Computed values

Compound & Space group & System & Theory & D(E) averaged from about 0.4 eV below to about 0.4 eV above E_F [states/eV per atom] \\
\hline
TaNb4N5 & P-6m2 & S substituting for N (site 1 of 3), 1 in 20 & PBE & 0.116 \\
CInTiZr & P-6m2 & Nᵢ⁰ defect, 32-atom supercell & LAK & 0.325 \\
C₆Hf₂NbTi₃ & C2/m & - & PBEsol & 0.218 \\
ordered Hf₀.₅Ti₀.₅N & P4/mmm & C_N defect (next to 4 Hf and 2 Ti), +2% (001) epitaxial strain, dopant fraction 1/16 & PBEsol & 0.400 \\